Calculated properties

Within PET-OMat-S (machine-learned potential), orthorhombic BIn2Sb3 in Imm2 is found to have a K0 of 49 GPa.

Within revTPSS, SnGe2Si5 in P3m1 (-1.6% biaxial strain in the (0001) plane) is found to have a N(E) within ~0.2 eV of EF of 0.147 states/eV per atom, an energy relative to the unstrained structure of 10.89 meV atom⁻¹ and an avg. in-plane stress (+ = tension) of -3.033 GPa.

cubic LiMgSn in F-43m (+3% uniaxial deformation along [111]) was studied in PET-OMAD-S (machine-learned potential), where its energy relative to the unstrained structure equals 1.667 meV atom⁻¹ and its σ_uniaxial (tensile > 0) equals 0.813 GPa.

Within DFT-LDA, tetragonal B2Cr5Si in I4/mcm is found to have a calculated VBM–CBM gap of 0.00 eV.